HSE06 on r2SCAN geometries gives an O atom (bonded to 2 Ga and 1 Zn; 3.29 Å from the defect) at interstitial H (charge +1; as a hydroxyl; nearest metals Ga at 2.4 Å, Zn at 2.6 Å, Zn at 2.6 Å, Ga at 2.8 Å and Zn at 3.1 Å) in amorphous indium gallium zinc oxide with an atomic ratio of In:Ga:Zn = 1:3:6 (remark: such values missed their lab check; a learned potential made the glass) a ¹⁷O C_Q of 6.35 MHz. rev-vdW-DF2//r2SCAN+rVV10 gives 4H-SiC(11-20), clean before adsorbing 22.4 O nm⁻² (1.07 nm² surface cell) (remark: a lower structure may exist; a rebuilt layer, which a real surface needn't reach; r2SCAN+rVV10 missed its lab check on level shifts) a modification-induced vacuum level shift, measured against the potential deep inside the slab of 1.40 eV. LAK on r2SCAN geometries predicts that an O atom (bonded to 2 In and 1 Ga at 1.81 to 2.10 Å) in amorphous In-Ga oxide (In:Ga = 1:2) (defect-free, quenched sample 8) (remark: such values missed their lab check; a learned potential made the glass) has a ¹⁷O C_Q of 4.42 MHz. LAK on r2SCAN geometries predicts that an O atom (bonded to 2 Ga and 1 Zn at 1.82 to 2.05 Å) (the higher in coupling of 2 such) in amorphous GaZnO_x (Ga/Zn = 2/1) (defect-free quenched configuration #4) (remark: such values missed their lab check; a learned potential made the glass; the sign means little, as η is near 1) has a ¹⁷O C_Q of -4.63 MHz. r²SCAN gives polar orthorhombic ZrO2 (space group 29) with cation-site Ga at 6.25% and compensating O vacancies on 1.56% of the O sublattice (uniform cation-plane-crossing switching path through Pbcm (oxygen crosses), (001) film, ε_biax = +1%, one quasirandom Zr30Ga2O63 cell) (remark: not checked against measurements) an energy barrier for polarization reversal of 155.4 meV per formula unit, an E_reversed − E_initial (dopants fixed in place) of 8.8 meV per formula unit and a spontaneous polarization Ps (half the switched charge along c) of 74.8 μC/cm2. HISS gives F on O's site in amorphous In-Ga-Zn oxide (In:Ga:Zn = 3:1:2) (at an O site originally bonded to Ga at 1.90 Å, In at 2.04 Å, In at 2.20 Å) (remark: a learned potential made the glass; not checked against measurements; one site in one model) a Fermi level, counted upwards from the conduction band minimum, at which the ion takes two electrons and parts into a neutral O vacancy and a distant ion (charge +1) of 0.25 eV. harmonic transition-state theory on optB88-vdW//rev-vdW-DF2 predicts that NH* dissociation into H* and N* on Rh(211) with 9.4 preadsorbed NH per nm² (surface cell area 1.07 nm²) (remark: the same calculation in rev-vdW-DF2 missed its lab check on clean surfaces' barriers; the layer rearranges into a higher form than its reference, and a lower one may exist) has a log₁₀(k_−1/s⁻¹), reverse step, per site with θ = 1 for each reacting adsorbate, T = 300 °C of 8.5. r2SCAN with half a core hole gives an O atom (neighbours Ga at 1.90 Å (which has 4 O), Ga at 1.94 Å (5 O), Zn at 2.12 Å (5 O), In at 2.17 Å (6 O)) in amorphous InGaZnO4 of low density (5.53 g/cm³) (defect-free, quenched sample 5, 1 eV broadening, energy scale calibrated to ZnO's measured peak) (remark: not checked against measurements; a learned potential made the glass) an O K-edge XANES peak height (absolute cross section, peak 1 of 3) of 1.26 Mb, an O K-edge XAS peak cross-section (peak 2 of 3) of 0.69 Mb and an O K-edge absorption cross section at the 3rd of 3 peaks of 0.68 Mb. HSE predicts that the point defect Au(Zr) in zirconium silicate [I41/amd] (remark: spin-orbit coupling matters here, and is left out; less sure for a partly filled d or f shell; the host's gap may be too narrow) has an acceptor ionization energy (0/-1) of 1.60 eV, a transition level ε(0/-1) measured down from the CBM of 4.85 eV, a transition level ε(-1/-2) measured from the VBM of 2.63 eV, a transition level ε(-1/-2) measured down from the CBM of 3.83 eV, a transition level ε(-2/-3) measured from the VBM of 4.61 eV and a transition level ε(-2/-3) measured down from the CBM of 1.85 eV. r2SCAN+rVV10 predicts that the band of the bend of SiH bonded to Hf and two O (mixed with the antisymmetric Hf-O stretch of O bonded to three Hf and Si; wag of H bonded to Hf and Si; one mode per cell) at the reacting site after the step O-H* + SiH3(NSi2H6) → O-SiH3* + disilazane on hydroxylated m-HfO2(-111) surface (OH coverage: 2.3 nm⁻² terminal, 2.3 nm⁻² bridging) (cell area 1.3 nm²) (remark: the product may have lower forms; less sure, as it couples to atoms that were held) has a relative weight of the specified vibration in the band of 27 %. r2SCAN+rVV10 gives Ru substituting for Cu at the coincidence interface of Al-terminated θ-CuAl2(001) with two sheets of graphene (one solute atom per 1.08 nm², matched at 3:20 surface cells, rotated by 15°, graphene strained by 3.5% and -0.4%) (remark: not checked against measurements; an idealized interface, with no sites tried inside the graphene) an energy to move a solute from a substitutional site in bulk CuAl2 to the CuAl2 fracture surface (negative if bound) of -0.24 eV. DD-PBE0 on HSE06 geometries gives V(Y)–V(O) in bixbyite yttrium oxide (charge -2, spin 1/2, on the Y site with 6 O at a mean 2.28 Å, about C1 symmetry, nucleus: O with 4 Y at 2.22 to 2.34 Å, 4.29 Å from the atom with the most spin) an isotropic hyperfine interaction with the oxygen-17 nucleus of -11.0 MHz, an electron–nuclear dipolar coupling constant T for ¹⁷O (A∥ = A_iso + 2T) of -2.49 MHz and a net spin within the atom's Voronoi cell of 0.047 electrons. optB88-vdW//rev-vdW-DF2 predicts that Al(N(CH3)2)Cl2 adsorbed on Al/Cu-terminated η2-CuAl(001) (axes b < c < a) (remark: the same calculation in rev-vdW-DF2 missed its lab check on binding energies) has a Gibbs free energy change on adsorption (harmonic) at 200 °C and 10 Pa of -1.30 eV, a Gibbs free energy change on adsorption (harmonic) at 300 °C and 10 Pa of -1.02 eV and a Gibbs free energy change on adsorption (harmonic) at 400 °C and 10 Pa of -0.73 eV. r2SCAN+rVV10//rev-vdW-DF2 predicts that SiH2CH3 adsorbed on Ru/Si-terminated CsCl-type RuSi(110) precovered with 2.1 tmm per nm² (0.97 nm² cell, tmm: trimethylenemethane) (remark: the same calculation in rev-vdW-DF2 missed its lab check on clean surfaces) has a ΔE_form with CH4, SiH4 and H2 gases as the energy reference of -1.27 eV and a coverage-induced change in adsorption energy from the clean surface (positive if weaker) of -0.01 eV. PBEsol ΔSCF on r2SCAN+rVV10 geometries predicts that a surface O atom (bonded to 2 Ti, and to Si of the adsorbate; 0.7 Å below the adsorbate-free surface's top heavy atom) beside intact adsorbed SiHCl3 on surface-hydroxylated anatase TiO2(001) (4.7 OH_t/nm²) (surface coverage 0.78 nm⁻²) (remark: its lab check passed, but had no case like this; the real surface's full reconstruction is left out) has an O 1s binding energy (referenced to the vacuum level of the adsorbate-free surface, calibrated to one measured line) of 536.82 eV and a binding energy offset of the oxygen 1s photoemission peak from the substrate's own peak of 1.14 eV. r²SCAN predicts that Nb on Si's site at the 90° Shockley partial in Si [Fd-3m] (Burgers vector 1/6⟨112⟩, line along ⟨110⟩, glide plane (111), core structure: glide set, with the single-period reconstruction, one defect per 15.4 Å of line) (remark: this method missed its lab check) has an Eb to the dislocation (Eb > 0 attractive), EF − E_VBM = 0.08 eV of 1.79 eV and an Eb to the dislocation (Eb > 0 attractive), EF − E_VBM = 0.59 eV of 1.85 eV.